r²SCAN+rVV10 run on t-Hf0.5Zr0.5O2:Tb (P42/nmc) with 12.5% Tb on the cation sublattice and 3.12% charge-compensating V_O on the O sublattice, fully relaxed, single Hf14Zr14Tb4O62 SQS (remark: the tetragonal cell is distorted, and is tetragonal only on average; nearer to cubic than to tetragonal) finished: volume per cation site = 33.74 Å³
PBEsol run on α-cristobalite SiO2(101) with 4.9 NH2 per nm², band of the twist of NH2 bonded to Hf and Si (the higher in wavenumber of 2 such; one mode per cell) at the reacting site after the step N-H* + HfCl4 → N-HfCl3* + HCl, 1.6 nm² cell (remark: not checked against measurements; one of several forms of this termination; the product may have lower forms; rough, from few k-points) finished: infrared intensity (per cell, summed over both in-plane directions) = 100 km/mol
DD-RSH-CAM run on ferroelectric orthorhombic ZrO2, P incorporated on the O sublattice, at the 4a Wyckoff position with 3 Zr + 1 O neighbours, average distance 2.23 Å finished: distance from the P atom to its nearest neighbour, Zr (charge -1) = 2.39 Å, displacement of the P atom from the lattice site (charge -1) = 0.64 Å
r²SCAN run on a Si dangling bond (backed by two N and one O) with added Cl near the interface of Si4O5N2 on Si(001), 1.9 Å into the amorphous Si4O5N2 from interface 1 (remark: one site in one model; the site was built around H, so may be tight; a lower structure may be missing; not checked against measurements) finished: passivation reaction energy (negative if exothermic) exchanging atoms with Cl2 molecules (Fermi level at mid-gap of Si) = -2.86 eV, passivation reaction energy (negative if exothermic) from HCl, releasing 1/2 H2 (Fermi level at mid-gap of Si) = -1.89 eV
one-shot HSE06 on r²SCAN+rVV10 orbitals and geometries run on a free-standing (11-20) film of 10 cation layers cut from wurtzite (P63mc) ZnO, with 1 × (O replaced by NH) on each face per 29 Å² cell (remark: this method missed its lab check; sensitive to the arrangement of H; the k-mesh can miss a band edge) finished: ionisation energy (from the bulk band edge, mean of both faces) = 6.47 eV
ωB97X-D3(BJ) run on transition-state structure for vapor-phase formation of Mo(OSiH2OSiH2OH)Cl4 and HCl from MoCl5 and HOSiH2OSiH2OH, doublet path; second reactant: a molecular model of a pair of neighbouring silanols; surface modeled: silica finished: H-Cl distance (forming bond) = 1.48 Å, H-Cl Mayer bond order (forming bond) = 0.59
r²SCAN on r²SCAN+rVV10 geometries run on hydroxyl-terminated α-Al2O3(0001) at a bridging OH coverage of 15.3 nm⁻², surface O atom (bonded to H and Al, and to Mo of the adsorbate; donating 2 H bonds to O; 0.7 Å above the adsorbate-free surface's top heavy atom) beside intact adsorbed MoOCl4, adsorbate coverage of 0.73 per nm² (remark: a bond of the surface opens) finished: Bader charge of O (ground state) = -1.27 e
r²SCAN run on polar orthorhombic (Pca21) Hf0.5Zr0.5O2 with Y on 6.25% of the cation sites, Sc on 6.25% of the cation sites and compensating vacancies on 3.12% of the O sites, stress-free, one quasi-random Hf14Zr14Y2Sc2O62 cell, lowest unconstrained path found for polarization reversal in 32 formula units (remark: not checked against measurements; the polar phase is strongly distorted; its saddle is one of uniform reversal) finished: switching barrier = 18.3 meV per formula unit